Computed values

When a Cl interstitial in α-quartz germania (lowest-energy structure on the migration pathway) is calculated with r2SCAN meta-GGA (remark: a rival form or path lies close; not checked against measurements), the P$_{min}$ (q = -1, E$_F$ at VBM), lowest principal value of the elastic dipole tensor P$_{ij}$ (P > 0 for expansion) is 6.4 eV, the middle eigenvalue of the elastic dipole tensor, charge state -1, E$_F$ at the valence band maximum (positive for lattice expansion) is 8.0 eV and the P$_{max}$(q = -1, E$_F$ = E$_{VBM}$), largest eigenvalue of the elastic dipole tensor (positive = expansion) is 11.4 eV.

When Li on Ga's site next to Mn on Ga's site in wurtzite GaN [P63mc] (in its lowest form at each charge) is calculated with r2SCAN meta-GGA (remark: not checked against measurements), the P$_{min}$ (q = -1, E$_F$ at VBM), lowest principal value of the elastic dipole tensor P$_{ij}$ (P > 0 for expansion) is -1.6 eV, the middle eigenvalue of the elastic dipole tensor, charge state -1, E$_F$ at the valence band maximum (positive for lattice expansion) is -0.8 eV and the P$_{max}$(q = -1, E$_F$ = E$_{VBM}$), largest eigenvalue of the elastic dipole tensor (positive = expansion) is 3.3 eV.

When the Mg-Si pair (Mg$_\text{Si}$–Si$_\text{C}$) in 4H-silicon carbide (charge-state-specific ground-state geometry) is calculated with r2SCAN meta-GGA (remark: not checked against measurements), the P$_{min}$ (q = -1, E$_F$ at VBM), lowest principal value of the elastic dipole tensor P$_{ij}$ (P > 0 for expansion) is 16.7 eV, the middle eigenvalue of the elastic dipole tensor, charge state -1, E$_F$ at the valence band maximum (positive for lattice expansion) is 34.8 eV and the P$_{max}$(q = -1, E$_F$ = E$_{VBM}$), largest eigenvalue of the elastic dipole tensor (positive = expansion) is 34.8 eV.

When interstitial He in theta-Al2O3 [C2/m] (in the lowest form on its migration path) is calculated with DFT (PBEsol) (remark: not checked against measurements), the lowest eigenvalue of the elastic dipole tensor in charge state 0 (positive for lattice expansion) is 2.4 eV, the intermediate eigenvalue of the elastic dipole tensor in charge state 0 (positive for lattice expansion) is 5.0 eV and the highest principal component of the elastic dipole tensor, P$_{max}$ (charge state 0, positive for expansion of the host) is 7.7 eV.